* Au4In7Sn [P-43m]: r²SCAN+SOC (remark: doubtful) density of states within about 0.4 eV of the Fermi level 0.300 states/eV per atom
* Sc2MoGa3 [R-3m]: HSE06 hybrid DFT density of states within about 0.4 eV of the Fermi level 0.487 states/eV per atom, shear modulus (Hill average) 71.57 GPa, Young's modulus (Hill average) 178.6 GPa, elastic constant C11 191.9 GPa, elastic constant C12 71.17 GPa, elastic constant C13 73.43 GPa
* LiPd2Au9 [P-3m1]: DFT (PBEsol) density of states within about 0.4 eV of the Fermi level 0.330 states/eV per atom
* Mg4Ga4P3N [I4mm]: HSE06 hybrid DFT density of states within about 0.4 eV of the Fermi level 0.201 states/eV per atom
* Pt2SnPb [P-6m2]: DFT (PBEsol) density of states within about 0.4 eV of the Fermi level 0.423 states/eV per atom, highest zone-centre vibration of the computed cell 181.4 cm⁻¹, energy of mixing from PtSn and PtPb in the P63/mmc structure 13.44 meV/atom
* W2InGaO8 [Imm2], at 4.5 GPa: HSE06 hybrid DFT density of states within about 0.4 eV of the Fermi level 0.295 states/eV per atom
* RuRhPt4Al6 [I4/mmm]: HISS density of states within about 0.4 eV of the Fermi level 0.193 states/eV per atom
* B2 ruthenium aluminide [Pm-3m]: LAK density of states within about 0.4 eV of the Fermi level 0.742 states/eV per atom